a shorted capacitor of polar (Pca21) Hf0.5Zr0.5O2 (001) between O-ended IrO2(100) electrodes, 8 cation planes thick, ordered alloy, rutile IrO2 strained to fit the film, abrupt single-domain model, polarization counted from cubic fluorite, with 1/2 O removed and 1/2 F added for each outermost cation at its top interface, polarized toward the top interface, at the interface that the polarization points away from by r2SCAN+rVV10 (remark: not checked against measurements; an electrode reconstructed; the film became distorted at an interface; the film reconstructed here) → areal density of contacts from the film's O to the electrode's Ir 7.6 per nm², shortest length of contacts from the film's O to the electrode's Ir 1.87 Å, mean length of contacts from the film's O to the electrode's Ir 1.95 Å, areal density of contacts from the film's Zr to the electrode's O 5.0 per nm², shortest length of contacts from the film's Zr to the electrode's O 2.14 Å, mean length of contacts from the film's Zr to the electrode's O 2.36 Å